Calculated properties

formula; symmetry; functional; result
Ba2BiI; No. 166; DFT (PBE); computed band gap Eg 0.98 eV
RbAu3S2; P-3m1; HSE06 hybrid DFT; computed minimum direct band gap 2.73 eV